formula, space group, method, result
Fe2Ca2N3, C2/m, DFT-r2SCAN, first-order pressure coefficient of the electronic gap -11.9 meV/GPa; calculated dE_g/d ln V 1.35 eV; calculated dE_g^dir/d ln V 0.36 eV; logarithmic derivative of the magnetic moment with respect to volume 0.63; inverse volume compressibility 113 GPa
ScMgYSe4, Imma, r2SCAN+rVV10, first-order pressure coefficient of the electronic gap -24.1 meV/GPa; calculated dE_g/d ln V 1.46 eV; calculated dE_g^dir/d ln V 1.46 eV; inverse volume compressibility 60.7 GPa
BaSi4O9, P-6c2, DFT-r2SCAN, first-order pressure coefficient of the electronic gap 41.1 meV/GPa; calculated dE_g/d ln V -6.02 eV; calculated dE_g^dir/d ln V -6.33 eV; inverse volume compressibility 146 GPa
C26H20Eu2N4O18, P-1, r2SCAN+rVV10, first-order pressure coefficient of the electronic gap 35.3 meV/GPa; calculated dE_g/d ln V -0.70 eV; calculated dE_g^dir/d ln V -0.55 eV; logarithmic derivative of the magnetic moment with respect to volume 0.02; inverse volume compressibility 19.8 GPa